{"compound": "amorphous InGaZnO4", "system": "O atom (bonded to 1 In, 1 Ga and 1 Zn; 2.93 Å from the defect) at an O vacancy (charge 0; the missing O was bonded to 2 Ga and 1 Zn; nearest metals Ga at 1.6 Å, Ga at 1.6 Å, Zn at 2.0 Å, Zn at 3.8 Å and In at 3.8 Å)", "method": "DFT-r2SCAN", "remark": "such values missed their lab check; a learned potential made the glass", "electric quadrupole coupling constant C_Q of the O-17 nucleus [MHz]": 5.68, "quadrupolar asymmetry parameter ηQ": 0.14}